Simulation summary

| Formula | Symmetry | Method | Result |
|---|---|---|---|
| Th2H2SeS2 | R-3m | DFT-HSE06 | calculated least direct gap 3.57 eV; calculated band gap with spin-orbit coupling 3.46 eV; calculated least direct gap with spin-orbit coupling 3.55 eV |
| GaAg2BSe4 | I-4 | DFT-HSE06 | calculated least direct gap 1.94 eV; calculated band gap with spin-orbit coupling 1.92 eV |
| Cr2Ga3Y3O12 | Ia-3d | r²SCAN+U | calculated least direct gap 3.54 eV |
| BeNa2Se2 | Ibam | DFT-HSE06 | calculated least direct gap 3.89 eV; calculated band gap with spin-orbit coupling 3.80 eV |
| CuGdCaSeS2 | Cmcm | DFT-HSE06 | calculated least direct gap 2.12 eV |
| double perovskite YbNaCs2Cl6 | - | DFT-HSE06 | calculated least direct gap 3.69 eV |
| PaNiKS3 | Cmcm | DFT-HSE06 | calculated least direct gap 1.54 eV; calculated band gap with spin-orbit coupling 1.46 eV; calculated least direct gap with spin-orbit coupling 1.46 eV |
| SiH3F (fluorosilane) | P21/c | DFT-HSE06 | calculated least direct gap 7.39 eV; calculated band gap with spin-orbit coupling 7.23 eV |
| U2AgCs2S6 | C2/m | DFT-HSE06 | calculated least direct gap 0.53 eV |
| K2AgP4O12 | Cc | DFT-r2SCAN | calculated least direct gap 1.40 eV |
| K2LiNp3S8 | P1 | DFT-HSE06 | calculated least direct gap 1.61 eV |
| Cd2GeI6 | R-3m | r²SCAN+rVV10 | calculated least direct gap 2.57 eV; calculated band gap with spin-orbit coupling 2.11 eV |